{"compound": "vanadyl molybdate", "space_group": "Pmn21", "method": "r2SCAN+rVV10", "formation energy [eV per atom]": -2.31}
{"compound": "Sc2Ta2N", "space_group": "R-3m", "method": "r2SCAN meta-GGA", "formation energy [eV per atom]": -0.62}
{"compound": "La2MnIrN4", "space_group": "P4/mmm", "method": "r2SCAN meta-GGA", "formation energy [eV per atom]": -0.98}
{"compound": "Cu2CTe3", "space_group": "P21/m", "method": "r2SCAN+rVV10", "formation energy [eV per atom]": 0.01}
{"compound": "K2Fe2O(BO3)2", "space_group": "P321", "method": "r2SCAN+U+rVV10", "formation energy [eV per atom]": -2.18}
{"compound": "NaBaAlWO6", "space_group": "P42/mmc", "method": "r2SCAN meta-GGA", "formation energy [eV per atom]": -2.76}
{"compound": "Cu2FeGa3O8", "space_group": "C2/m", "method": "r2SCAN+U", "formation energy [eV per atom]": -1.68}
{"compound": "HfTa2Sn3", "space_group": "Fmmm", "method": "r2SCAN meta-GGA", "formation energy [eV per atom]": -0.18}
{"compound": "ScWO3", "space_group": "R-3", "method": "r2SCAN+U", "formation energy [eV per atom]": -2.73}
{"compound": "La3NbS5", "space_group": "Cm", "method": "r2SCAN+rVV10", "formation energy [eV per atom]": -2.20}
{"compound": "Co2Zn3Sb4", "space_group": "P21", "method": "r2SCAN+rVV10", "formation energy [eV per atom]": -0.04}
{"compound": "MnThN3", "space_group": "Pm-3m", "method": "r2SCAN meta-GGA", "formation energy [eV per atom]": -0.92}